Simulation summary

transition state in the aqueous cleavage of the Ge-Si bond of GeH(SiH3)(OH)-SiH3 (a cluster model of SiGe) by water, 3 further explicit waters, in pure water, direct path with no adduct; at this point: Ge-O forms, Ge-Si breaks and H transfer
functional: B3LYP-D4/C-PCM
distance between the central Ge and the leaving Si: 3.349 angstrom
imaginary frequency magnitude: 103 cm⁻¹
r(Ge–O, forming): 1.926 angstrom
∠(incoming group···central atom–leaving group): 71 °

transition state in the aqueous oxidation of the Ge-Si bond of Ge(SiH3)(OH)2-SiH3 (a cluster model of SiGe) by Br2, 3 further explicit waters, etchant at 1 mol/L, one-step oxidation; at this point: Ge-Br forms, Si-Br forms, Ge-Si breaks and Br-Br breaks
functional: B3LYP-D4/C-PCM
distance between the central Ge and the leaving Si: 2.619 angstrom
imaginary frequency magnitude: 152 cm⁻¹
r(Ge–Br, forming): 2.971 angstrom
∠(incoming group···central atom–leaving group): 62 °

intermediate in the aqueous oxidation of the Ge-Si bond of GeH(SiH3)(OH)-SiH3 (a cluster model of SiGe) by HO2⁻, 3 further explicit waters, etchant at 1 mol/L, multistep oxidation; at this point: with the bond whole
functional: B3LYP-D4/C-PCM
distance between the central Ge and the leaving Si: 2.405 angstrom

third transition state in the aqueous oxidation of the Ge-Si bond of Ge(SiH3)2(OH)-SiH3 (a cluster model of SiGe) by H2O2, 3 further explicit waters, etchant at 1 mol/L, multistep oxidation; at this point: Ge-O forms, O-O breaks and 2 H transfers
functional: B3LYP-D4/C-PCM
distance between the central Ge and the leaving Si: 3.027 angstrom
imaginary frequency magnitude: 422 cm⁻¹
r(Ge–O, forming): 2.570 angstrom
∠(incoming group···central atom–leaving group): 34 °

intermediate in the aqueous oxidation of the Ge-Si bond of GeH2(OH)-SiH3 (a cluster model of SiGe) by H2O2, 3 further explicit waters, etchant at 1 mol/L, multistep oxidation; at this point: with the bond whole
functional: B3LYP-D4/C-PCM
distance between the central Ge and the leaving Si: 2.811 angstrom

the intermediate in the aqueous oxidation of the Ge-Si bond of Ge(SiH3)(OH)2-SiH3 (a cluster model of SiGe) by H2O2, 4 further explicit waters, etchant at 1 mol/L, multistep oxidation; at this point: with the bond whole
functional: B3LYP-D4/C-PCM
distance between the central Ge and the leaving Si: 2.441 angstrom

intermediate state in Ge-Si bond cleavage by F⁻(aq) in SiGe modeled as the cluster GeH(SiH3)(OH)-SiH3, 3 further explicit waters, etchant at 1 mol/L, direct path with no adduct; at this point: with the bond broken and a new group on the center
functional: B3LYP-D4/C-PCM
distance between the central Ge and the leaving Si: 4.192 angstrom
length of the new Ge-F bond: 1.825 angstrom
∠(new ligand–central atom–leaving group): 101 °